Computed values

[r2SCAN+rVV10] zincblende HgTe: elastic tensor component C11 = 52.8 GPa, elastic tensor component C12 = 38.4 GPa, elastic tensor component C44 = 19.9 GPa; vs experiment: C11 54.8 GPa (zincblende, 290 K), C12 36.6 GPa (zinc blende, 300 K), C44 21.1 GPa (zinc blende, 300 K)
[r2SCAN+rVV10] triclinic C₁₆H₂₀CaO₁₂P₂ [P-1]: elastic tensor component C24 = -2.1 GPa, elastic tensor component C25 = -1.7 GPa, elastic tensor component C26 = 0.0 GPa, elastic tensor component C34 = -2.8 GPa, elastic tensor component C35 = -14.6 GPa, elastic tensor component C36 = 0.5 GPa
[DFT (r2SCAN)] rhombohedral ScAlF₆ [R-3]: elastic tensor component C11 = 66.8 GPa, elastic tensor component C12 = -35.9 GPa, elastic tensor component C13 = 18.0 GPa, elastic tensor component C33 = 104 GPa, elastic tensor component C44 = 52.3 GPa, elastic tensor component C14 = -25.4 GPa
[DFT (r2SCAN)] rhombohedral Sc₃ZrRh₄ [R-3m]: elastic tensor component C11 = 210 GPa, elastic tensor component C12 = 136 GPa, elastic tensor component C13 = 117 GPa, elastic tensor component C33 = 230 GPa, elastic tensor component C44 = 25.0 GPa, elastic tensor component C14 = -21.5 GPa
[DFT (r2SCAN)] LaSc3Zn2 [P4/mmm]: elastic tensor component C11 = 101 GPa, elastic tensor component C12 = 33.2 GPa, elastic tensor component C13 = 40.3 GPa, elastic tensor component C33 = 83.3 GPa, elastic tensor component C44 = 51.1 GPa, elastic tensor component C66 = 49.5 GPa
[DFT (r2SCAN)] Ca2Cu7Zn3 [P2/m]: elastic tensor component C46 = 2.1 GPa
[r2SCAN+rVV10] monoclinic C₅H₁₀N₂O₆ [P2₁]: elastic tensor component C44 = 11.1 GPa, elastic tensor component C55 = 6.1 GPa, elastic tensor component C66 = 5.7 GPa, elastic tensor component C15 = 0.3 GPa, elastic tensor component C25 = 3.4 GPa, elastic tensor component C35 = 2.6 GPa
[r2SCAN+U] rhombohedral MnFe₃Sn₂(PO₄)₆ [R3]: elastic tensor component C15 = -5.8 GPa
[DFT (r2SCAN)] tetragonal Ba₂CuAuO₄ [P4/mmm]: elastic tensor component C11 = 153 GPa, elastic tensor component C12 = 51.4 GPa, elastic tensor component C13 = 44.9 GPa, elastic tensor component C33 = 105 GPa, elastic tensor component C44 = 19.9 GPa, elastic tensor component C66 = 48.5 GPa
[DFT (r2SCAN)] monoclinic Y₅Ru₂O₁₂ [C2/m]: elastic tensor component C44 = 61.2 GPa, elastic tensor component C55 = 79.4 GPa, elastic tensor component C66 = 64.7 GPa, elastic tensor component C15 = 9.5 GPa, elastic tensor component C25 = 0.6 GPa, elastic tensor component C35 = -10.5 GPa
[DFT (r2SCAN)] tetragonal ScHf₂In₃ [P4/mmm]: elastic tensor component C11 = 166 GPa, elastic tensor component C12 = 52.7 GPa, elastic tensor component C13 = 65.1 GPa, elastic tensor component C33 = 148 GPa, elastic tensor component C44 = 75.0 GPa, elastic tensor component C66 = 40.8 GPa
[DFT (r2SCAN)] monoclinic YAu₃Si₂ [C2/m] (remark: elastically unstable): elastic tensor component C44 = 8.4 GPa, elastic tensor component C55 = 45.7 GPa, elastic tensor component C66 = 0.8 GPa, elastic tensor component C15 = -15.9 GPa, elastic tensor component C25 = -10.7 GPa, elastic tensor component C35 = 3.8 GPa
[DFT (r2SCAN)] rhombohedral Ga₂Hf₅N₃ [R-3m]: elastic tensor component C11 = 352 GPa, elastic tensor component C12 = 96.8 GPa, elastic tensor component C13 = 120 GPa, elastic tensor component C33 = 300 GPa, elastic tensor component C44 = 132 GPa, elastic tensor component C14 = -6.7 GPa
[DFT (r2SCAN)] Sr2MgGa4Ge3 [P-4m2] (remark: elastically unstable): elastic tensor component C11 = 49.3 GPa, elastic tensor component C12 = 47.6 GPa, elastic tensor component C13 = 48.9 GPa, elastic tensor component C33 = 54.1 GPa, elastic tensor component C44 = -2.7 GPa, elastic tensor component C66 = 19.6 GPa
[DFT (r2SCAN)] monoclinic BaTiGeO₅ [C2/c] (remark: elastically unstable): elastic tensor component C46 = 17.1 GPa
[DFT (r2SCAN)] Ag2W2O7 [P-1]: elastic tensor component C24 = -2.5 GPa, elastic tensor component C25 = 4.2 GPa, elastic tensor component C26 = 18.0 GPa, elastic tensor component C34 = 18.7 GPa, elastic tensor component C35 = 21.7 GPa, elastic tensor component C36 = 15.6 GPa
[DFT (r2SCAN)] monoclinic HfZrO [P2₁/c]: elastic tensor component C46 = 1.1 GPa
[DFT (r2SCAN)] triclinic Zr₃(AsO₄)₄(O₂)₂ [P-1]: elastic tensor component C44 = 23.1 GPa, elastic tensor component C55 = 17.8 GPa, elastic tensor component C66 = 28.6 GPa, elastic tensor component C14 = -10.1 GPa, elastic tensor component C15 = -7.1 GPa, elastic tensor component C16 = 16.2 GPa
[DFT (r2SCAN)] tetragonal LaScAu₂ [P4/mmm]: elastic tensor component C11 = 116 GPa, elastic tensor component C12 = 69.5 GPa, elastic tensor component C13 = 73.5 GPa, elastic tensor component C33 = 164 GPa, elastic tensor component C44 = 29.8 GPa, elastic tensor component C66 = 42.9 GPa
[DFT (r2SCAN)] hexagonal Tb₂NiAs₂ [P6₃/mmc]: elastic tensor component C11 = 181 GPa, elastic tensor component C12 = 79.0 GPa, elastic tensor component C13 = 68.9 GPa, elastic tensor component C33 = 141 GPa, elastic tensor component C44 = 66.4 GPa
[DFT (r2SCAN)] Sc3SbO7 [Cmcm]: elastic tensor component C11 = 290 GPa, elastic tensor component C12 = 98.9 GPa, elastic tensor component C13 = 146 GPa, elastic tensor component C22 = 365 GPa, elastic tensor component C23 = 107 GPa, elastic tensor component C33 = 341 GPa
[r2SCAN+rVV10] rocksalt SnSe: elastic tensor component C11 = 146 GPa, elastic tensor component C12 = 11.2 GPa, elastic tensor component C44 = 19.5 GPa
[r2SCAN+rVV10] triclinic C₂H₉N₅O₇ [P-1]: elastic tensor component C44 = 15.2 GPa, elastic tensor component C55 = 11.1 GPa, elastic tensor component C66 = 13.0 GPa, elastic tensor component C14 = -1.0 GPa, elastic tensor component C15 = 1.2 GPa, elastic tensor component C16 = 3.5 GPa
[DFT (r2SCAN)] Ba3Rh2O9 [R-3c]: elastic tensor component C11 = 158 GPa, elastic tensor component C12 = 64.5 GPa, elastic tensor component C13 = 43.0 GPa, elastic tensor component C33 = 118 GPa, elastic tensor component C44 = 23.3 GPa, elastic tensor component C14 = -0.8 GPa
[DFT (r2SCAN)] monoclinic V₅S₈ [C2/m]: elastic tensor component C11 = 116 GPa, elastic tensor component C12 = 37.0 GPa, elastic tensor component C13 = 36.2 GPa, elastic tensor component C22 = 149 GPa, elastic tensor component C23 = 34.9 GPa, elastic tensor component C33 = 161 GPa
[DFT (r2SCAN)] monoclinic CuAgAu [C2/m]: elastic tensor component C11 = 196 GPa, elastic tensor component C12 = 110 GPa, elastic tensor component C13 = 114 GPa, elastic tensor component C22 = 186 GPa, elastic tensor component C23 = 111 GPa, elastic tensor component C33 = 163 GPa
[DFT (r2SCAN)] monoclinic MgCr₂Pd₈ [C2/m]: elastic tensor component C46 = 1.8 GPa
[DFT (r2SCAN)] Sc2V2C3 [C2/m]: elastic tensor component C11 = 304 GPa, elastic tensor component C12 = 91.0 GPa, elastic tensor component C13 = 108 GPa, elastic tensor component C22 = 363 GPa, elastic tensor component C23 = 64.8 GPa, elastic tensor component C33 = 367 GPa
[r2SCAN+rVV10] monoclinic Sr₂CuAs₂ [C2/m]: elastic tensor component C46 = -0.7 GPa
[DFT (r2SCAN)] monoclinic HfTa₅C₅ [C2/m]: elastic tensor component C46 = 1.6 GPa
[DFT (r2SCAN)] orthorhombic CsSnF₃ [Pnma]: elastic tensor component C11 = 17.3 GPa, elastic tensor component C12 = 14.3 GPa, elastic tensor component C13 = 5.8 GPa, elastic tensor component C22 = 68.9 GPa, elastic tensor component C23 = 13.5 GPa, elastic tensor component C33 = 31.2 GPa
[DFT (r2SCAN)] hexagonal HfNiZn [P-62m]: elastic tensor component C11 = 216 GPa, elastic tensor component C12 = 112 GPa, elastic tensor component C13 = 140 GPa, elastic tensor component C33 = 172 GPa, elastic tensor component C44 = 83.8 GPa